Computed values

With Boltzmann equation in r²SCAN+rVV10, we obtain for SnHgAg₂Te₄ (space group I-42m, tetragonal) a share of the lattice thermal conductivity that is tunnelling between modes at 300 K by the Boltzmann equation in r2SCAN of 11.73 % and a mean width of the phonons, as a share of their frequency, at 300 K by the Boltzmann equation in r2SCAN of 6.33 %.
Calculations on InLa₂Te (space group R-3m, rhombohedral) with r²SCAN yield a mean linear thermal expansion at 300 K in the full quasi-harmonic approximation by r2SCAN of 11.4 10⁻⁶/K and a share of the positive part of the expansion at 300 K that modes with a negative Grüneisen parameter cancel, by r2SCAN of 5 %.
Calculations on spinel Sc₂MgTe₄ with r²SCAN+rVV10 yield a density of 4.74 g/cm³, an energy above competing phases of 8 meV/atom and a cohesive energy of 4.21 eV/atom.
Calculations on CdBeGe₂As₄ (space group I-42m, tetragonal) with HSE yield a net magnetic moment of 0.00 μB/atom.
Calculations on Ga₂MgLi₃ (space group C2/m, monoclinic) with r²SCAN yield a bulk modulus of 33 GPa.
Calculations on La2GaP (space group Cmcm) with Boltzmann equation in r²SCAN yield a share of the lattice thermal conductivity that is tunnelling between modes at 300 K by the Boltzmann equation in r2SCAN of 1.67 % and a mean width of the phonons, as a share of their frequency, at 300 K by the Boltzmann equation in r2SCAN of 1.46 %.
Calculations on the ZrIr₂Si(112) surface (space group Cmcm, orthorhombic) with r²SCAN yield a work function of 4.62 eV.
Calculations on ZnCo₂Si (space group Fm-3m, cubic) with r²SCAN yield a largest atomic moment of 0.63 μB, a magnetisation of 0.00 T, a size of the spin polarisation at Fermi level of 0.00 % and a lead of parallel spins over the best other order of -30 meV per magnetic atom.
Calculations on In4Bi3As (space group P-43m) with GGA-PBEsol yield a density of 6.83 g/cm³, an energy above competing phases of 75 meV/atom and a states at Fermi level of 0.06 per eV per atom.
With Meep, on r²SCAN+U with the gap of HSE06, we obtain for Co₃Mg₂O₈ (space group P-1, triclinic) a wire-grid extinction ratio at 365 nm of 11.8 dB and a wire-grid transmittance at 365 nm of 79 %.
Calculations on Na2BaGeO4 (space group I-42m) with r²SCAN yield a density of 4.49 g/cm³, an energy above competing phases of 12 meV/atom and a cohesive energy of 4.66 eV/atom.
With Boltzmann equation in r²SCAN+rVV10, we obtain for HfTe₄ (space group P4/mcc, tetragonal) (remark: without scattering by electrons; metallic, and in good metals electrons carry most of the heat; the lattice part leaves out scattering by electrons, so may be too high) an electronic thermal conductivity by Wiedemann Franz at 300 K (r2SCAN) of 9.30 W/(m K), a ratio of the best direction's lattice thermal conductivity to the worst's at 300 K by the Boltzmann equation in r2SCAN of 1.64, a lattice thermal conductivity in its worst direction at 300 K by the Boltzmann equation in r2SCAN of 2.89 W/(m K) and a mean lattice thermal conductivity at 300 K by the Boltzmann equation in r2SCAN of 3.50 W/(m K).